DFT results

We ran r2SCAN on tetragonal Ga2Cr2YC (space group #123) and found that its magnetization M is 0.56 μB per atom. We ran r2SCAN+D3(BJ) on trigonal VMoS2Se2 (space group #156) (external pressure of 4 GPa) and found that its magnetization M is 0.16 μB per atom. We ran r2SCAN on tetragonal Ni2Co (space group #139) ((001)-plane biaxial strain: +1%) and found that its magnetization M is 1.09 μB per atom. When tetragonal ZnAuTi (space group #99) is calculated with HISS, the magnetization M is 0.38 μB per atom. When rhombohedral Sn2ZnFeO6 (space group #146) is calculated with PBEsol, the magnetization M is 0.41 μB per atom. When α-oxygen (space group #12) (external pressure of 1.5 GPa) is calculated with rVV10, the magnetization M is 1.00 μB per atom. When MnS2 (space group P-3m1) is calculated with HSE06, the magnetization M is 1.00 μB per atom. We ran rVV10 on orthorhombic FeAs2O (space group #26) (uniaxial strain ε = -1.2% along [100]) and found that its magnetization M is 0.00 μB per atom.